{"formula": "melt-quenched amorphous InGaZnO4 (quench rate 270 K/ps)", "case": "O atom (bonded to 1 In, 2 Ga and 1 Zn at 1.86 to 2.43 Å), defect-free, quenched sample 8", "xc": "r2SCAN with semicore states", "remark": "such values missed their lab check; a learned potential made the glass", "NQCC C_Q for ¹⁷O [MHz]": 3.45}